DFT results

compound	space group	theory	remark	mixing energy relative to La$_2$Pd and La$_2$Co in the R$\bar{3}$m structure [meV atom⁻¹]
PdCo$_3$La$_8$	R$\bar{3}$m	WC	doubtful: it includes the strain energy of another functional's geometry	-8.337